Simulation summary

[DFT (r2SCAN)] SrHfS3 in R-3, no. 148: median energy of the optical transitions = 5.980 eV
[DFT (r2SCAN)] orthorhombic CaZrO3 in Pnma, no. 62, -0.8% uniaxial deformation along [010]: median energy of the optical transitions = 8.789 eV, energy relative to the unstrained cell = 0.759 meV/atom, uniaxial stress, positive in tension = -2.092 GPa
[TASK] LuScCu2O2Se2 in P4mm, no. 99: median energy of the optical transitions = 6.529 eV
[r2SCAN+D3(BJ)] N in P63/mmc: median energy of the optical transitions = 12.01 eV